[rev-vdW-DF2] C16H10HgN4S4 (C2), at 3 GPa: theoretical smallest direct gap = 2.194 eV
[rev-vdW-DF2] HfWSnS6 (Cm): formation energy = -0.91 eV/atom